DFT results

RbSc5Te8 in C2/m | HSE06 | magnetic moment: 0.0 μB/atom
CsYO2 in P6_3/mmc | r2SCAN0 | ion-clamped dielectric constant: 3.51 | minimum optical phonon frequency at q = 0: 46 cm^-1 | highest Γ-point phonon frequency including LO–TO splitting: 521 cm^-1